crystal	symmetry	functional	ΔH_f [eV atom⁻¹]
Ti2MoN3	P-3m1	DFT (PBEsol)	-1.43